Computed values

TiTaMoRu in P4mm by GGA-PBEsol → D(E) averaged from about 0.2 eV below to about 0.2 eV above EF 0.721 states/eV per atom, average Fermi velocity 4.115 10⁵ m/s, Hill-averaged shear modulus GH 89.00 GPa, Hill-averaged Young's modulus 236.8 GPa, C11 377.4 GPa, C12 177.7 GPa
InGaPSb in R3m, +3.6% uniaxial strain along [0001], other dimensions held by GGA-PBEsol (remark: without LO-TO splitting) → highest Γ-point phonon frequency 298 cm^-1